Computed values

* marcasite-type FeSe2 [Pnnm, orthorhombic], Sb-for-Se substitution, 1 of 16 replaced: PBE (remark: doubtful: it includes the strain energy of another functional's geometry) substitutional energy 0.81 eV
* Ir3RuO8 [Cmmm, orthorhombic], Sb-for-Ir substitution (site 2 of 2), 1 of 6 replaced: MACE-MPA-0 (machine-learned potential) substitutional energy -1.36 eV
* GeSi7 [R3, rhombohedral], In-for-Ge substitution, 1 of 4 replaced: PBEsol substitutional energy 0.64 eV
* CdTe, Mn-for-Cd substitution, 1 of 16 replaced: PBEsol substitutional energy 0.89 eV
* Al2Ga3InN6 [P3m1, trigonal], Cd-for-Al substitution (site 1 of 2), 1 of 6 replaced: PBEsol substitutional energy 4.94 eV
* tetragonal ZrH2, N-for-H substitution, 1 of 32 replaced: LDA (remark: doubtful: it includes the strain energy of another functional's geometry) substitutional energy -1.80 eV
* ZnCdMg2O4 [Cm, monoclinic], In-for-Mg substitution (site 2 of 2), 1 of 8 replaced: SevenNet-0 (machine-learned potential) substitutional energy 2.84 eV
* AlGa5As6 [P3m1, trigonal], Zn-for-Ga substitution (site 3 of 5), 1 of 20 replaced: PBE+D3 (remark: doubtful: it includes the strain energy of another functional's geometry) substitutional energy 0.55 eV
* In2PSb [R3m], Sn substituting for Sb, 1 in 7: r2SCAN substitutional energy 0.93 eV
* SnSi5C6 [R3], B substituting for C (site 4 of 4), 1 in 12: PET-OMAD-S+D3(BJ) (machine-learned potential) substitutional energy 1.31 eV
* Sr2PH [P3m1, trigonal], Ca-for-Sr substitution (6-fold site), 1 of 18 replaced: MACE-MPA-0 (machine-learned potential) substitutional energy 0.17 eV
* HfTi2CN2 [I4/mmm, tetragonal], vanadium-for-Ti substitution, 1 of 10 replaced: r2SCAN (remark: doubtful: it includes the strain energy of another functional's geometry) substitutional energy 1.32 eV
* gamma-Ge3N4 [Fd-3m, cubic], O-for-N substitution, 1 of 16 replaced: MACE-MPA-0 (machine-learned potential) substitutional energy -1.88 eV
* Ga2CS [R3m], As substituting for S, 1 in 7: PET-OMAD-S+D3(BJ) (machine-learned potential) substitutional energy 1.65 eV
* pyrite-type SiP2 [Pa-3, cubic], Sb-for-Si substitution, 1 of 8 replaced: LDA substitutional energy 1.69 eV
* α-AlF3 [R-3c, rhombohedral], Ni-for-Al substitution, 1 of 8 replaced: PBEsol substitutional energy 8.85 eV